DFT results

At the SevenNet-0+D3(BJ) (machine-learned potential) level, a neutral Ga monovacancy (V_Ga) in cubic GaSb (32-atom cell, Ga-rich) shows a ΔE_f of 1.07 eV.
According to r2SCAN, neutral interstitial Ir (Ir_i) in Ni3IrSi4 in No. 6 (32-atom cell, from the pure elements) (remark: doubtful: it includes the strain energy of another functional's geometry) has a ΔE_f of 1.57 eV.
According to SevenNet-l3i5 (machine-learned potential), a neutral O vacancy (site 2 of 6) in Hf3ZrO8 in Amm2 (24-atom cell, from the pure elements) has a ΔE_f of 6.06 eV.
At the LDA level, a neutral In-on-Sb antisite in In4P2AsSb in Amm2 (32-atom cell, from the pure elements) (remark: doubtful: it includes the strain energy of another functional's geometry) shows a ΔE_f of 1.32 eV.
At the MS2 level, a neutral Rb monovacancy (V_Rb) (12-fold site) in TaRb3O8 in No. 121 (24-atom cell, from the pure elements) (remark: doubtful: it includes the strain energy of another functional's geometry) shows a ΔE_f of 4.29 eV.
According to PBE, neutral interstitial N (N_i) in TiZrN2 in No. 166 (28-atom cell, from the pure elements) has a ΔE_f of 3.73 eV.
At the PW91 level, a neutral Ag monovacancy (V_Ag) in BiAgK2Sb2 in No. 115 (24-atom cell, from the pure elements) (remark: doubtful: it includes the strain energy of another functional's geometry) shows a ΔE_f of 0.54 eV.
At the PBE level, the neutral O interstitial (O_i) in Al2GaN3 in No. 8 (36-atom cell, from the pure elements) (remark: doubtful: it includes the strain energy of another functional's geometry) shows a ΔE_f of 1.91 eV.
According to PBEsol, neutral interstitial N (N_i) in alpha-Si3N4 (28-atom cell, N-rich) has a ΔE_f of 4.83 eV.
According to PET-OMat-S (machine-learned potential), a neutral Cu interstitial in Cd2HgZn3Te6 in P3m1 (36-atom cell, from the pure elements) has a ΔE_f of 1.29 eV.
According to PBE, a neutral Ga-on-P antisite in zinc-blende GaP in F-43m (32-atom cell, P-rich) (remark: doubtful: it includes the strain energy of another functional's geometry) has a ΔE_f of 3.79 eV.
According to r2SCAN+D4, a neutral O monovacancy (V_O) (site 7 of 8) in Al3GaMg2O8 in No. 1 (28-atom cell, from the pure elements) (remark: doubtful: it includes the strain energy of another functional's geometry) has a ΔE_f of 4.66 eV.